First-principles data

Crystal, Case, Method, Remark, "Infrared intensity (per cell, field normal to the surface) [km/mol]"
α-cristobalite SiO2(101) with 4.9 single silanols per nm², "band of the C-C stretch of CH bonded to two C and Ir (mixed with the scissor of CH2 bonded to two C; bend of CH bonded to two C and Ir; one mode per cell) at the reacting site after the step O-H* + Ir(MeCp)(chd) → O-Ir(chd)* + MeCpH (chd = 1,3-cyclohexadiene), 1.6 nm² cell", GGA-PBEsol, not checked against measurements; the product may have lower forms, 1.5